Simulation summary

DFT-r2SCAN run on TiMo (Cmmm), (100) surface, 7.9 Å film finished: average DOS within approximately ±0.2 eV of the Fermi level = 1.234 states/eV per atom
DFT-PBEsol run on β-brass (CuZn) (Pm-3m), (110) surface, 12.4 Å film finished: average DOS within approximately ±0.2 eV of the Fermi level = 0.281 states/eV per atom
DFT-r2SCAN run on theta-Al2Cu (100) surface, slab thickness = 9.1 Å finished: average DOS within approximately ±0.2 eV of the Fermi level = 0.366 states/eV per atom
DFT-PBE run on WMoN2 (tungsten molybdenum nitride) (P3m1), (11-20) face, slab thickness = 8.7 Å finished: average DOS within approximately ±0.2 eV of the Fermi level = 0.556 states/eV per atom
DFT-PBEsol run on Ti3CN2 (P-3m1) finished: average DOS within approximately ±0.2 eV of the Fermi level = 0.375 states/eV per atom
vdW-DF-cx run on NbSSe (P-3m1), atomically thin sheet, 2 ML finished: average DOS within approximately ±0.2 eV of the Fermi level = 0.868 states/eV per atom
DFT-r2SCAN run on MoReS4 (Pmmn), sheet, 2 layers finished: average DOS within approximately ±0.2 eV of the Fermi level = 0.431 states/eV per atom
DFT (LDA) run on rock-salt tantalum carbide (001) surface, slab thickness = 6.7 Å finished: average DOS within approximately ±0.2 eV of the Fermi level = 0.342 states/eV per atom